Simulation summary

amorphous In-Ga oxide (In:Ga = 1:2), O atom (bonded to 2 In and 1 Ga; 2.36 Å from the defect) at interstitial H (charge -1; as a hydroxyl; nearest metals Ga at 2.3 Å, In at 2.5 Å, In at 2.5 Å, In at 2.8 Å and Ga at 3.1 Å); r²SCAN (remark: such values missed their lab check; a learned potential made the glass; metals trap two of the electrons, and in HSE06 such forms are almost never as stable as charge +1; includes a lasting rearrangement of the glass); quadrupole coupling C_Q of ¹⁷O: 4.83 MHz; field-gradient asymmetry η: 0.09
amorphous In-Zn mixed oxide with a molar In-to-Zn ratio of 5:1, O atom (bonded to 4 In; 3.31 Å from the defect) at an O vacancy holding one H (charge +1; as H on metal; the missing O was bonded to 3 In; nearest metals In at 1.9 Å, In at 2.0 Å, In at 2.1 Å, In at 3.6 Å and In at 3.7 Å); HSE06 on r2SCAN geometries (remark: such values missed their lab check; a learned potential made the glass); quadrupole coupling C_Q of ¹⁷O: -2.67 MHz
amorphous oxide with a metal composition of In:Ga:Zn = 3:2:1, O atom (bonded to 2 In, 1 Ga and 1 Zn; 3.32 Å from the defect) at an O vacancy holding one H (charge -1; as H on metal; the missing O was bonded to 2 In and 2 Ga; nearest metals Ga at 1.6 Å, In at 2.1 Å, Ga at 2.2 Å, In at 2.8 Å and Zn at 3.4 Å); r²SCAN (remark: such values missed their lab check; a learned potential made the glass; it may ionize in a larger cell; metals trap two of the electrons, and in HSE06 such forms are almost never as stable as charge +1); quadrupole coupling C_Q of ¹⁷O: -2.57 MHz; field-gradient asymmetry η: 0.89
amorphous In-Ga-Zn oxide (In:Ga:Zn = 1:4:1), O atom (bonded to 1 In and 2 Ga; 2.94 Å from the defect) at interstitial H (charge +1; as a hydroxyl; nearest metals Ga at 2.5 Å, Ga at 2.5 Å, Ga at 2.8 Å, Ga at 2.8 Å and In at 3.0 Å); r²SCAN (remark: such values missed their lab check; a learned potential made the glass); quadrupole coupling C_Q of ¹⁷O: 4.71 MHz; field-gradient asymmetry η: 0.60
amorphous Ga-Zn mixed oxide with a molar Ga-to-Zn ratio of 2:1, O atom (bonded to 3 Ga at 1.86 to 1.90 Å), no defects, quench #7; r2SCAN with semicore states (remark: such values missed their lab check; a learned potential made the glass); quadrupole coupling C_Q of ¹⁷O: 5.68 MHz
amorphous oxide with a metal composition of In:Ga:Zn = 2:3:1, O atom (bonded to 1 Ga and 2 Zn; 2.69 Å from the defect) at interstitial H (charge +1; as a hydroxyl; nearest metals Ga at 2.3 Å, Zn at 2.5 Å, In at 2.6 Å, Ga at 3.0 Å and In at 3.2 Å); r²SCAN (remark: such values missed their lab check; a learned potential made the glass); quadrupole coupling C_Q of ¹⁷O: 3.96 MHz; field-gradient asymmetry η: 0.83
amorphous InGaZnO4 (cooled at 3 K/ps), O atom (bonded to 2 In and 1 Zn; 3.94 Å from the defect) at an O vacancy (charge +2; the missing O was bonded to 3 Ga; nearest metals Ga at 1.6 Å, Ga at 2.1 Å, Ga at 2.7 Å, Ga at 2.7 Å and In at 3.2 Å); LAK on r2SCAN geometries (remark: such values missed their lab check; a learned potential made the glass; includes a lasting rearrangement of the glass); quadrupole coupling C_Q of ¹⁷O: 5.79 MHz
amorphous In-Ga mixed oxide with a molar In-to-Ga ratio of 1:5, O atom (bonded to 1 In and 2 Ga; 3.47 Å from the defect) at an O vacancy holding one H (charge -1; as H on metal; the missing O was bonded to 4 Ga; nearest metals Ga at 1.4 Å, Ga at 1.8 Å, Ga at 2.3 Å, Ga at 2.5 Å and Ga at 3.3 Å); HSE06 on r2SCAN geometries (remark: such values missed their lab check; a learned potential made the glass; it may ionize in a larger cell; metals trap two of the electrons, and in HSE06 such forms are almost never as stable as charge +1); quadrupole coupling C_Q of ¹⁷O: 6.16 MHz